Calculations on Hf$_{4}$MoPd$_{3}$(110) (P4/mmm) (9.2 Å film) with HSE12s yield a density of states N(E) averaged over approximately E$_{F}$ ± 0.2 eV of 0.693 states/eV per atom.
Calculations on B substituting for N (next to 2 Hf, 2 Nb and 2 Ti) in HfTi2NbN4 (Cmmm) (1 in 16) with DFT (r2SCAN) (remark: doubtful: two programs disagree under PBEsol) yield a substitutional energy of 1.98 eV.
Calculations on Se$_{\mathrm{S}}^{×}$ (site 1 of 3) in Hg$_{2}$Zn$_{3}$S$_{3}$Se$_{2}$ (R3m) (40-atom cell, from the pure elements) with r2SCAN+D3(BJ) yield a defect formation enthalpy ΔH$_{f}$ of 0.22 eV.
Calculations on Ba$_{2}$Sr$_{2}$HfTiS$_{8}$ (Amm2) with MS-PBEl (remark: doubtful: it includes the strain energy of another functional's geometry) yield an E$_{f}$ of -1.86 eV/atom.
Calculations on CoPTe (Pmn2$_{1}$) with PET-OMat-S (machine-learned potential) (remark: without LO-TO splitting) yield an ω$_{max}$(Γ) of 355 1/cm.
Calculations on Ca4N2ClI (R-3m) with PET-OMAD-S (machine-learned potential) yield an E$_{f}$ of -1.51 eV/atom.
With DFT (r2SCAN), we obtain for Vac$_{\mathrm{V}}^{×}$ (next to 4 Cr and 4 Ru) in V$_{4}$Cr$_{3}$Ru (Pmmm) (32-atom cell, from the pure elements) a defect formation enthalpy ΔH$_{f}$ of 3.86 eV.
Calculations on Tl substituting for Al (next to 2 Al and 10 Pt) in Pt5Al3 (Pbam) (1 in 12) with r2SCAN+rVV10 yield a substitutional energy of 2.75 eV.
Calculations on Hg$_{\mathrm{Ga}}$ in TaPd$_{9}$Ga$_{2}$ (P4/mmm) (1 in 8) with vdW-DF2 yield a density of states N(E) averaged over approximately E$_{F}$ ± 0.4 eV of 0.496 states/eV per atom.
Calculations on L-Mg$_{2}$NF(110) (8.9 Å film) with TASK yield a calculated smallest direct gap of 2.480 eV.
With DFT (LDA), we obtain for SnGe$_{5}$ (P2$_{1}$/m) a density of states N(E) averaged over approximately E$_{F}$ ± 0.4 eV of 0.071 states/eV per atom.
Calculations on Sc3RuGa2Al3 (P-62m) with PET-MAD-S 1.6 (machine-learned potential) yield a stiffness matrix element C44 of 77.12 GPa, a ν$_{VRH}$ of 0.219, a longitudinal acoustic velocity (polycrystalline average) of 6.065 km/s, a polycrystalline transverse sound velocity of 3.638 km/s and a Debye temperature Θ$_{D}$ from the average sound velocity of 461.9 K.
With DFT (r2SCAN), we obtain for the (010) surface of SrPdNiGa5 (Imm2) (14.2 Å film) a calculated VBM–CBM gap of 0.00 eV.
Calculations on Bi substituting for Mg (4-fold site) in Mg2SiO4 (Cmc21) (1 in 20) with DFT-PBEsol yield a substitutional energy of 7.31 eV.
Calculations on RhNi$_{4}$(110) (I4/mmm) (7.2 Å film) with optPBE-vdW yield a vacuum work function of 5.15 eV.
With hybrid DFT (HSE06), we obtain for P$_{\mathrm{Ga}}$ in hexagonal InGaO$_{3}$ (1 in 6) a substitutional energy of 3.82 eV.
Calculations on V$_{\mathrm{O}}^{×}$ in a sheet of scandium oxide bromide (24-atom cell) with DFT (r2SCAN) yield an EA of 4.00 eV.
With r2SCAN-L, we obtain for Ru$_{\mathrm{Fe}}$ in iron hemiboride (I4/mcm) (1 in 16) (remark: doubtful: it includes the strain energy of another functional's geometry) a substitutional energy of 0.48 eV.
With DFT (LDA), we obtain for Ta4Mo5 (Fmmm) (remark: doubtful: it includes the strain energy of another functional's geometry) an E$_{f}$ of -0.13 eV/atom.
Calculations on CdHg$_{3}$Te$_{4}$ (Amm2) with DFT-PBEsol yield a crystallographic density D$_{x}$ of 6.955 g/cc, an average distance from each atom to its closest neighbor of 2.794 Å, a unit-cell parameter a of 4.604 Å, a b lattice parameter of 11.30 Å, a cell length c of 11.24 Å and an average nearest-neighbor distance around Cd (CN = 4) of 2.824 Å.
With DFT-PBEsol, we obtain for Pt4SnGe3Se4 (P1) (remark: doubtful: the gap is so narrow that the bands may be inverted) a m$_{h}$* (harmonic average over directions) of 0.292 m_0.
Calculations on H$_{\mathrm{i}}^{×}$ in Al$_{2}$PAs (P1) (32-atom cell, from the pure elements) with AM05 (remark: doubtful: it includes the strain energy of another functional's geometry) yield a defect formation enthalpy ΔH$_{f}$ of 2.08 eV.
Calculations on a neutral Cu vacancy (next to 4 Co, 6 Cu and 2 Pt) in Co2PtCu5 (Cmmm) (32-atom cell) with DFT (r2SCAN) yield a mean outward displacement of first-shell atoms from the defect site of -0.028 Å and a maximum displacement of a host atom from its unrelaxed position of 0.059 Å.
Calculations on Rh$_{3}$Ni(110) (Pmmm) (4.3 Å film) with DFT (r2SCAN) yield a density of states N(E) averaged over approximately E$_{F}$ ± 0.2 eV of 1.354 states/eV per atom, a degree of spin polarisation around E$_{F}$ of -31.40 % and a highest spin moment of any atom of 1.124 μ_B.